| Formula | Symmetry | System | Functional | Remark | Substitution energy E_sub [eV] |
|---|---|---|---|---|---|
| iron trialuminide | #136 | ruthenium replacing iron, 1 in 8 | DFT (r2SCAN) | - | -1.10 |
| niobium titanium molybdenum carbide Nb2TiMoC4 | #119 | iron replacing molybdenum, 1 in 4 | DFT (PBEsol) | - | 2.07 |
| In5AlP4As2 | #6 | mercury replacing aluminum, 1 in 4 | PBEsol+D3(BJ) | doubtful: it includes the strain energy of another functional's geometry | 1.50 |
| 2H-molybdenum diselenide | #194 | germanium replacing molybdenum, 1 in 8 | DFT (LDA) | doubtful: it includes the strain energy of another functional's geometry | 4.46 |
| rhombohedral ScCuO2 | - | tantalum replacing copper, 1 in 7 | r²SCAN+rVV10 | - | 1.12 |
| zinc orthotitanate | #95 | copper replacing zinc (6-fold site), 1 in 8 | DFT (LDA) | doubtful: it includes the strain energy of another functional's geometry | 2.43 |
| intermetallic Zr5Ru | #123 | titanium replacing zirconium (site 3 of 3), 1 in 20 | r²SCAN+SOC | - | 0.24 |
| niobium oxide Nb4O5 | #137 | vanadium replacing niobium, 1 in 16 | hybrid DFT (HSE06) | doubtful: it includes the strain energy of another functional's geometry | 0.56 |